Calculated properties

Bi2O2Se in C2/c, (1 0 0) face, 4.1 Å film; HISS+SOC; computed direct gap Eg,dir: 2.724 eV
Tl2PtCl5Br in I4mm; DFT (LDA); computed direct gap Eg,dir: 1.553 eV
SrCaSn, slab cut parallel to the (110) plane, about 11 Å thick, with Pb for the outermost Ca; DFT-HSE06; computed direct gap Eg,dir: 0.301 eV
In4GaP4Sb in Imm2; DFT-r2SCAN; computed direct gap Eg,dir: 0.440 eV